Compound & Space group & Case & Functional & Remark & Result \\
\hline
w-aluminum nitride & - & aluminum vacancy adjacent to a gallium atom occupying an aluminum lattice site, charge 0, spin 3/2, about Cs symmetry, nucleus: N with 3 Al at 1.86 Å, 3.37 Å from the atom with the most spin & HSE06 & - & a_iso(¹⁴N) 10.3 MHz; ¹⁴N anisotropic hyperfine constant b (A∥ = a + 2b) 8.85 MHz; ¹⁴N NQCC 3.70 MHz; quadrupolar asymmetry parameter η_Q 0.00; net spin within the atom's Voronoi cell 0.568 electrons; atomic s spin population ρ_s (PAW sphere) 0.018 electrons \\
hexagonal gallium(III) nitride & - & manganese atom occupying a gallium lattice site adjacent to a lithium atom occupying a gallium lattice site, charge -2, spin 2, about Cs symmetry, nucleus: N with 1 Mn at 1.85 Å, 2 Ga at 1.89 Å and 1 Li at 2.16 Å, 1.85 Å from the atom with the most spin & PBEsol on HSE06 geometries & - & a_iso(¹⁴N) 1.68 MHz; ¹⁴N anisotropic hyperfine constant b (A∥ = a + 2b) -1.91 MHz; ¹⁴N NQCC -1.18 MHz; net spin within the atom's Voronoi cell 0.000 electrons \\
hexagonal boron nitride & - & beryllium atom occupying a boron lattice site adjacent to an aluminum atom occupying a boron lattice site, at the measured lattice, charge +1, spin 1, about C1 symmetry, nucleus: N with 2 B at 1.42 to 1.44 Å and 1 Al at 1.78 Å, 2.83 Å from the atom with the most spin & r2SCAN on HSE06 geometries & in a test radical the isotropic part was over 25% off the all-electron value & a_iso(¹⁴N) 4.84 MHz; ¹⁴N anisotropic hyperfine constant b (A∥ = a + 2b) 4.68 MHz \\
β-Si3N4 & P63/m & Re on Si's site, charge +1, spin 1, about Cs symmetry, nucleus: N with 2 Si at 1.76 Å and 1 Re at 1.94 Å, 1.94 Å from the atom with the most spin & r2SCAN on HSE06 geometries & in a test radical the isotropic part was over 25% off the all-electron value & a_iso(¹⁴N) 0.83 MHz; ¹⁴N anisotropic hyperfine constant b (A∥ = a + 2b) 2.40 MHz \\
orthorhombic disilicon dinitride oxide & Cmc2₁, #36 & bismuth atom occupying a silicon lattice site, charge 0, spin 1/2, about C1 symmetry, nucleus: N with 2 Si at 1.70 to 1.71 Å and 1 Bi at 2.10 Å, 3.35 Å from the atom with the most spin & PBEsol on HSE06 geometries & - & a_iso(¹⁴N) 17.5 MHz; ¹⁴N anisotropic hyperfine constant b (A∥ = a + 2b) 4.64 MHz; ¹⁴N NQCC -2.35 MHz; net spin within the atom's Voronoi cell 0.087 electrons \\
wurtzite zinc(II) oxide & - & nitrogen atom occupying an oxygen lattice site adjacent to a silver atom occupying a zinc lattice site, charge -1, spin 1/2, about C3v symmetry, nucleus: N with 3 Zn at 1.92 Å and 1 Ag at 2.14 Å, part of the defect and with the most spin & DD-PBE0 on HSE06 geometries & - & a_iso(¹⁴N) 20.6 MHz; ¹⁴N anisotropic hyperfine constant b (A∥ = a + 2b) 26.9 MHz; ¹⁴N NQCC 4.49 MHz; net spin within the atom's Voronoi cell 0.574 electrons \\
4H-SiC & P63mc & N on C's site next to S on C's site, 4H polytype, charge 0, spin 1/2, on the hexagonal site of C and the quasi-cubic site of C, about Cs symmetry, nucleus: N with 4 Si at 1.82 to 2.03 Å, part of the defect, 5.2 Å from the atom with the most spin & r2SCAN on HSE06 geometries & probably depends on the cell's size; in a test radical the isotropic part was over 25% off the all-electron value & a_iso(¹⁴N) 0.55 MHz; ¹⁴N anisotropic hyperfine constant b (A∥ = a + 2b) 0.19 MHz \\